Computed values

Compound	Symmetry	Case	Method	Remark	Defect formation energy [eV]
Ta3Nb2TiC6	P1	neutral Ta vacancy (site 3 of 3), 24-atom cell, from the pure elements	HSE06 hybrid DFT	doubtful: it includes the strain energy of another functional's geometry	5.96
Ga3Al4P6As	R3m	neutral Cu interstitial, 56-atom cell, from the pure elements	r2SCAN meta-GGA	-	2.08
La₂Au₄Ga₃Sb (lanthanum gold gallium antimonide)	P-4m2	neutral interstitial Ga, 30-atom supercell, referenced to the pure elements	r²SCAN+SOC	doubtful: it includes the strain energy of another functional's geometry	1.56
Cu₄Ga₃AlO₈ (copper gallium aluminum oxide)	P2/m	neutral Al-on-Ga antisite defect (site 2 of 3), 32-atom supercell, referenced to the pure elements	r2SCAN meta-GGA	-	-3.02